{"compound": "pristine W(110) compared with an amorphous Si3N4 surface carrying 4.3 NH2 and 4.3 NH groups per nm²", "system": "initial uptake of HfCl4 after the inhibitor 1,3-diisopropylimidazol-2-ylidene (100 Pa; a full layer wherever it stays), precursor at 10 Pa", "method": "transition-state theory on r2SCAN+rVV10 (no better than guessing on published processes)", "remark": "this method missed its lab check on sticking probabilities; first steps on ideal surfaces, not a film's selectivity; one patch of a glass that a learned potential made; the slab has a lower form; this approach missed its lab check on selectivity; uptake on Si3N4 may be too high; uptake on W(110) may be too high", "log10 of the uptake rate on W(110) over that on Si3N4 (150 °C)": 0.0, "log10 of the uptake rate on W(110) over that on Si3N4 (250 °C)": 0.0, "log10 of the uptake rate on W(110) over that on Si3N4 (350 °C)": 0.0}